According to r2SCAN+rVV10, the reaction Hf(NMe2)4 → C8H23HfN4* + H* (by C-H scission; Hf(NMe2)4 = tetrakis(dimethylamido)hafnium) at a full inhibitor layer of trichloro(propyl)silane (bound by Si(nPr)Cl3 → SiC3H7* + 3 Cl*; 1.3 per nm²), less one molecule per cell, on pristine W(110) (1.48 nm² supercell) (remark: the inhibitors move aside, over an unknown barrier) has a net Bader charge of the reacting W atom at the TS of 0.22 e, a net Bader charge of the reacting C atom at the TS of 0.16 e and a net Bader charge of the reacting H atom at the TS of -0.15 e.